Relaxed structures from a DFT study of NH2NH adsorbed on Ir(211) precovered with 9.1 NH per nm²

They can include metastable forms and reference structures, such as a clean host or a free molecule. Learned potentials proposed many of the starting structures, and made any amorphous part.

A slab (H13Ir72N12), relaxed in rev-vdW-DF2 with the first 36 atoms held:
97
Lattice="10.5678 0 0 -2.1136 10.3543 0 0 0 25" pbc="T T F"
Ir 9.511 0.863 6
Ir 7.397 2.589 6
Ir 5.284 4.314 6
Ir 3.17 6.04 6
Ir 1.057 7.766 6
Ir -1.057 9.492 6
Ir 3.523 0 6.788
Ir 1.409 1.726 6.788
Ir -0.705 3.451 6.788
Ir 7.75 5.177 6.788
Ir 5.636 6.903 6.788
Ir 3.523 8.629 6.788
Ir 5.988 0.863 7.575
Ir 3.875 2.589 7.575
Ir 1.761 4.314 7.575
Ir -0.352 6.04 7.575
Ir 8.102 7.766 7.575
Ir 5.988 9.492 7.575
Ir 0 0 8.363
Ir 8.454 1.726 8.363
Ir 6.341 3.451 8.363
Ir 4.227 5.177 8.363
Ir 2.114 6.903 8.363
Ir 0 8.629 8.363
Ir 2.466 0.863 9.151
Ir 0.352 2.589 9.151
Ir 8.806 4.314 9.151
Ir 6.693 6.04 9.151
Ir 4.579 7.766 9.151
Ir 2.466 9.492 9.151
Ir 7.045 0 9.938
Ir 4.932 1.726 9.938
Ir 2.818 3.451 9.938
Ir 0.705 5.177 9.938
Ir -1.409 6.903 9.938
Ir 7.045 8.629 9.938
Ir 9.499 0.857 10.695
Ir 7.392 2.581 10.699
Ir 5.268 4.313 10.7
Ir 3.17 6.029 10.716
Ir 1.056 7.768 10.703
Ir -1.063 9.49 10.698
Ir 5.648 6.913 11.432
Ir 3.517 0.005 11.479
Ir 1.394 1.719 11.5
Ir 9.859 3.438 11.484
Ir 7.768 5.137 11.52
Ir 3.526 8.636 11.456
Ir -0.33 6.075 12.25
Ir 5.953 0.856 12.344
Ir 3.876 2.592 12.289
Ir 1.764 4.315 12.313
Ir 8.105 7.749 12.289
Ir 5.976 9.471 12.297
Ir 6.328 3.453 13.036
Ir 8.415 10.319 13.034
Ir 8.397 1.676 13.089
Ir 2.082 6.852 13.115
Ir -0.05 8.607 13.12
Ir 4.208 5.12 13.159
Ir 6.673 6.018 13.797
Ir 2.458 0.896 13.89
Ir 0.282 2.517 13.906
Ir 8.74 4.332 13.943
Ir 4.614 7.779 13.871
Ir 2.442 9.505 13.95
Ir 0.666 5.179 14.632
Ir 9.118 6.883 14.623
Ir 5.1 1.833 14.724
Ir 7.125 8.748 14.727
Ir 4.99 10.336 14.724
N 9.035 2.534 14.766
Ir 2.868 3.484 14.784
N 4.96 6.011 14.802
N 2.822 7.73 14.763
N 0.61 9.501 14.79
N 1.573 1.98 15.352
H 8.614 2.248 15.668
N 9.502 5.207 15.664
H 4.599 5.812 15.743
H 2.613 7.322 15.688
H 0.264 9.197 15.712
N 6.615 1.465 15.933
N 2.134 4.967 15.978
N 8.589 8.237 15.962
N 5.958 9.396 16.176
H 1.3 1.613 16.276
N 4.15 2.808 16.262
H 5.696 4.032 16.507
H 9.255 4.946 16.627
H 6.36 1.239 16.908
H 3.644 2.174 16.892
H 1.783 4.6 16.881
H 8.309 7.932 16.907
H 6.397 9.984 16.904
N 4.95 3.652 17.103
H 4.361 4.435 17.421

A slab (H13Ir72N12), relaxed in rev-vdW-DF2 with the first 36 atoms held:
97
Lattice="10.5678 0 0 -2.1136 10.3543 0 0 0 25" pbc="T T F"
Ir 9.511 0.863 6
Ir 7.397 2.589 6
Ir 5.284 4.314 6
Ir 3.17 6.04 6
Ir 1.057 7.766 6
Ir -1.057 9.492 6
Ir 3.523 0 6.788
Ir 1.409 1.726 6.788
Ir -0.705 3.451 6.788
Ir 7.75 5.177 6.788
Ir 5.636 6.903 6.788
Ir 3.523 8.629 6.788
Ir 5.988 0.863 7.575
Ir 3.875 2.589 7.575
Ir 1.761 4.314 7.575
Ir -0.352 6.04 7.575
Ir 8.102 7.766 7.575
Ir 5.988 9.492 7.575
Ir 0 0 8.363
Ir 8.454 1.726 8.363
Ir 6.341 3.451 8.363
Ir 4.227 5.177 8.363
Ir 2.114 6.903 8.363
Ir 0 8.629 8.363
Ir 2.466 0.863 9.151
Ir 0.352 2.589 9.151
Ir 8.806 4.314 9.151
Ir 6.693 6.04 9.151
Ir 4.579 7.766 9.151
Ir 2.466 9.492 9.151
Ir 7.045 0 9.938
Ir 4.932 1.726 9.938
Ir 2.818 3.451 9.938
Ir 0.705 5.177 9.938
Ir -1.409 6.903 9.938
Ir 7.045 8.629 9.938
Ir 9.508 0.86 10.719
Ir 7.385 2.572 10.709
Ir 5.285 4.308 10.682
Ir 3.161 6.04 10.701
Ir 1.049 7.756 10.71
Ir -1.066 9.483 10.71
Ir 9.848 3.45 11.449
Ir 1.415 1.743 11.454
Ir 7.723 5.169 11.494
Ir 5.625 6.889 11.484
Ir 3.525 8.616 11.472
Ir 1.408 10.35 11.472
Ir 5.963 0.847 12.325
Ir 3.852 2.578 12.303
Ir 1.753 4.289 12.315
Ir -0.359 6.042 12.288
Ir 8.109 7.78 12.282
Ir 6 9.497 12.286
Ir 4.253 5.148 13.035
Ir 8.387 1.689 13.127
Ir 6.306 3.47 13.069
Ir 2.097 6.829 13.104
Ir -0.049 8.578 13.138
Ir 8.421 10.321 13.124
Ir 8.764 4.341 13.778
Ir 0.331 2.616 13.928
Ir 6.684 5.973 13.865
Ir 4.618 7.73 13.888
Ir 2.487 9.463 13.888
Ir 2.488 0.943 13.954
Ir 7.038 0.058 14.722
Ir 5.03 1.793 14.697
Ir 2.912 3.621 14.697
Ir 0.71 5.189 14.711
Ir -1.375 6.823 14.706
Ir 7.082 8.647 14.749
N 0.664 0.847 14.782
N 9.065 2.652 14.774
N 2.845 7.673 14.766
N 0.694 9.506 14.766
N 5.876 7.087 15.343
H 0.362 0.519 15.712
H 8.852 2.294 15.715
H 2.629 7.276 15.693
H 0.383 9.218 15.704
N 8.638 8.249 15.944
H 5.712 4.376 16
N 2.214 4.963 15.988
N 6.428 10.106 15.973
N 5.954 0.853 16.149
N 4.258 3.034 16.138
N -0.473 5.833 16.151
H 5.572 6.821 16.288
N 5.16 3.959 16.767
H 6.393 1.45 16.872
H 3.836 2.48 16.892
H 1.931 4.572 16.904
H -0.049 6.37 16.927
H 8.413 7.95 16.908
H 6.129 9.796 16.913
H 4.579 4.719 17.155

A slab (H13Ir72N12), relaxed in rev-vdW-DF2 with the first 36 atoms held:
97
Lattice="10.5678 0 0 -2.1136 10.3543 0 0 0 25" pbc="T T F"
Ir 9.511 0.863 6
Ir 7.397 2.589 6
Ir 5.284 4.314 6
Ir 3.17 6.04 6
Ir 1.057 7.766 6
Ir -1.057 9.492 6
Ir 3.523 0 6.788
Ir 1.409 1.726 6.788
Ir -0.705 3.451 6.788
Ir 7.75 5.177 6.788
Ir 5.636 6.903 6.788
Ir 3.523 8.629 6.788
Ir 5.988 0.863 7.575
Ir 3.875 2.589 7.575
Ir 1.761 4.314 7.575
Ir -0.352 6.04 7.575
Ir 8.102 7.766 7.575
Ir 5.988 9.492 7.575
Ir 0 0 8.363
Ir 8.454 1.726 8.363
Ir 6.341 3.451 8.363
Ir 4.227 5.177 8.363
Ir 2.114 6.903 8.363
Ir 0 8.629 8.363
Ir 2.466 0.863 9.151
Ir 0.352 2.589 9.151
Ir 8.806 4.314 9.151
Ir 6.693 6.04 9.151
Ir 4.579 7.766 9.151
Ir 2.466 9.492 9.151
Ir 7.045 0 9.938
Ir 4.932 1.726 9.938
Ir 2.818 3.451 9.938
Ir 0.705 5.177 9.938
Ir -1.409 6.903 9.938
Ir 7.045 8.629 9.938
Ir 9.495 0.862 10.702
Ir 7.39 2.578 10.722
Ir 5.277 4.312 10.704
Ir 3.164 6.032 10.704
Ir 1.046 7.762 10.697
Ir -1.059 9.476 10.695
Ir -0.691 3.461 11.438
Ir 1.4 1.703 11.477
Ir 7.744 5.177 11.464
Ir 5.623 6.904 11.482
Ir 3.501 8.626 11.507
Ir 1.412 10.344 11.463
Ir 5.992 0.873 12.334
Ir 3.88 2.594 12.288
Ir 1.779 4.294 12.324
Ir -0.36 6.022 12.293
Ir 8.077 7.754 12.322
Ir 5.986 9.497 12.274
Ir 2.073 6.871 13.034
Ir 8.443 10.342 13.033
Ir 8.44 1.667 13.148
Ir 6.311 3.419 13.113
Ir 4.191 5.163 13.112
Ir -0.044 8.592 13.105
Ir 2.439 0.89 13.784
Ir 0.354 2.542 13.802
Ir 8.851 4.316 13.866
Ir 4.548 7.804 13.877
Ir 2.376 9.443 13.943
Ir 6.69 6.104 13.987
Ir 4.881 1.753 14.688
Ir 2.815 3.385 14.693
Ir 0.742 5.274 14.71
Ir -1.343 6.9 14.716
Ir 7.275 8.716 14.734
Ir 7.039 0.049 14.768
N 9.207 2.537 14.795
N 7.062 4.305 14.757
N 4.846 6.065 14.789
N 0.544 9.537 14.792
N 3.685 8.871 15.358
H 0.029 9.216 15.644
H 8.873 2.311 15.741
H 6.875 3.871 15.674
H 4.511 5.796 15.723
N 6.427 1.582 15.944
N 2.215 4.8 15.904
N 8.832 8.424 15.968
N 6.387 9.868 15.954
N -0.39 5.962 16.17
N 3.708 2.394 16.275
H 3.469 8.507 16.296
H 2.195 1.124 16.477
H 8.908 0.059 16.725
H 6.137 1.251 16.883
H 4.221 3.008 16.917
H 2.015 4.564 16.888
H 0.061 6.557 16.885
H 8.506 8.083 16.889
N 2.878 1.562 17.111
H 3.464 0.802 17.485

A slab (H13Ir72N12), relaxed in rev-vdW-DF2 with the first 36 atoms held:
97
Lattice="10.5678 0 0 -2.1136 10.3543 0 0 0 25" pbc="T T F"
Ir 9.511 0.863 6
Ir 7.397 2.589 6
Ir 5.284 4.314 6
Ir 3.17 6.04 6
Ir 1.057 7.766 6
Ir -1.057 9.492 6
Ir 3.523 0 6.788
Ir 1.409 1.726 6.788
Ir -0.705 3.451 6.788
Ir 7.75 5.177 6.788
Ir 5.636 6.903 6.788
Ir 3.523 8.629 6.788
Ir 5.988 0.863 7.575
Ir 3.875 2.589 7.575
Ir 1.761 4.314 7.575
Ir -0.352 6.04 7.575
Ir 8.102 7.766 7.575
Ir 5.988 9.492 7.575
Ir 0 0 8.363
Ir 8.454 1.726 8.363
Ir 6.341 3.451 8.363
Ir 4.227 5.177 8.363
Ir 2.114 6.903 8.363
Ir 0 8.629 8.363
Ir 2.466 0.863 9.151
Ir 0.352 2.589 9.151
Ir 8.806 4.314 9.151
Ir 6.693 6.04 9.151
Ir 4.579 7.766 9.151
Ir 2.466 9.492 9.151
Ir 7.045 0 9.938
Ir 4.932 1.726 9.938
Ir 2.818 3.451 9.938
Ir 0.705 5.177 9.938
Ir -1.409 6.903 9.938
Ir 7.045 8.629 9.938
Ir 9.511 0.856 10.696
Ir 7.387 2.581 10.692
Ir 5.276 4.306 10.703
Ir 3.161 6.035 10.711
Ir 1.054 7.754 10.706
Ir -1.059 9.493 10.699
Ir 3.534 8.644 11.444
Ir 3.518 0.013 11.46
Ir 1.402 1.735 11.47
Ir 9.852 3.444 11.483
Ir 5.638 6.882 11.47
Ir 7.72 5.176 11.551
Ir 8.139 7.79 12.242
Ir 5.965 0.844 12.338
Ir 3.862 2.559 12.333
Ir 1.773 4.315 12.304
Ir -0.348 6.051 12.276
Ir 5.97 9.466 12.314
Ir 8.42 1.722 13.032
Ir 6.363 3.425 13.063
Ir 4.21 5.112 13.085
Ir 2.077 6.846 13.128
Ir -0.038 8.585 13.12
Ir 8.402 10.329 13.091
Ir 8.771 4.239 13.844
Ir 2.443 0.893 13.949
Ir 0.311 2.603 13.892
Ir 4.575 7.815 13.934
Ir 2.48 9.505 13.89
Ir 6.723 5.936 13.971
Ir 9.125 6.873 14.606
Ir 7.038 8.598 14.619
Ir 7.305 0.099 14.741
Ir 4.989 1.78 14.706
Ir 2.875 3.462 14.713
N 4.882 5.995 14.74
N 0.588 0.852 14.775
Ir 0.725 5.208 14.761
N 2.776 7.734 14.779
N 0.687 9.469 14.772
N -0.575 3.695 15.355
H 0.164 0.537 15.67
H 4.488 5.743 15.658
N 7.428 6.915 15.658
H 2.495 7.413 15.717
H 0.475 9.065 15.696
N 6.359 1.236 15.928
N 2.26 4.844 16.009
N -0.021 6.657 15.96
N 6.686 9.986 16.028
N 3.999 2.685 16.261
H 9.748 3.312 16.278
H 5.5 3.949 16.539
H 7.23 6.675 16.638
H 3.487 2.018 16.848
H 6.514 1.565 16.889
H 1.943 4.428 16.905
H -0.327 6.326 16.891
H 6.306 9.589 16.905
N 4.798 3.497 17.142
H 4.193 4.245 17.511

A slab (H10Ir72N10), relaxed in rev-vdW-DF2 with the first 36 atoms held:
92
Lattice="10.5678 0 0 -2.1136 10.3543 0 0 0 25" pbc="T T F"
Ir 9.511 0.863 6
Ir 7.397 2.589 6
Ir 5.284 4.314 6
Ir 3.17 6.04 6
Ir 1.057 7.766 6
Ir -1.057 9.492 6
Ir 3.523 0 6.788
Ir 1.409 1.726 6.788
Ir -0.705 3.451 6.788
Ir 7.75 5.177 6.788
Ir 5.636 6.903 6.788
Ir 3.523 8.629 6.788
Ir 5.988 0.863 7.575
Ir 3.875 2.589 7.575
Ir 1.761 4.314 7.575
Ir -0.352 6.04 7.575
Ir 8.102 7.766 7.575
Ir 5.988 9.492 7.575
Ir 0 0 8.363
Ir 8.454 1.726 8.363
Ir 6.341 3.451 8.363
Ir 4.227 5.177 8.363
Ir 2.114 6.903 8.363
Ir 0 8.629 8.363
Ir 2.466 0.863 9.151
Ir 0.352 2.589 9.151
Ir 8.806 4.314 9.151
Ir 6.693 6.04 9.151
Ir 4.579 7.766 9.151
Ir 2.466 9.492 9.151
Ir 7.045 0 9.938
Ir 4.932 1.726 9.938
Ir 2.818 3.451 9.938
Ir 0.705 5.177 9.938
Ir -1.409 6.903 9.938
Ir 7.045 8.629 9.938
Ir 9.51 0.857 10.722
Ir 7.386 2.577 10.708
Ir 5.284 4.306 10.679
Ir 3.164 6.039 10.713
Ir 1.05 7.758 10.711
Ir -1.068 9.48 10.715
Ir 1.415 1.742 11.448
Ir 9.843 3.448 11.448
Ir 7.73 5.172 11.488
Ir 5.627 6.889 11.488
Ir 3.523 8.61 11.476
Ir 1.408 10.346 11.471
Ir 5.98 0.838 12.296
Ir 3.857 2.576 12.281
Ir 1.742 4.306 12.293
Ir -0.359 6.045 12.297
Ir 8.108 7.778 12.292
Ir 5.991 9.497 12.299
Ir 8.391 1.698 13.127
Ir 6.306 3.481 13.074
Ir 4.247 5.131 13.058
Ir 2.094 6.826 13.131
Ir -0.045 8.585 13.138
Ir 8.415 10.314 13.136
Ir 8.768 4.353 13.786
Ir 2.502 0.963 13.947
Ir 0.339 2.615 13.903
Ir 6.681 5.974 13.854
Ir 4.613 7.726 13.898
Ir 2.504 9.485 13.911
Ir 4.954 1.839 14.603
Ir 2.943 3.51 14.639
Ir 7.038 0.077 14.732
Ir 0.693 5.194 14.719
Ir -1.369 6.834 14.716
N 0.67 0.849 14.78
N 9.076 2.655 14.771
N 2.84 7.695 14.785
Ir 7.062 8.653 14.773
N 0.696 9.518 14.761
N 5.871 7.063 15.342
H 0.389 0.539 15.722
H 8.887 2.287 15.712
H 2.606 7.378 15.734
H 0.38 9.248 15.702
N 2.139 4.622 15.947
N 8.627 8.252 15.943
N 6.079 1.236 16.015
N 6.401 10.094 16.011
N -0.47 5.854 16.178
H 5.574 6.729 16.267
H 6.522 1.755 16.784
H -0.045 6.398 16.949
H 8.436 7.981 16.921
H 6.085 9.777 16.943
H 2.037 4.499 16.961
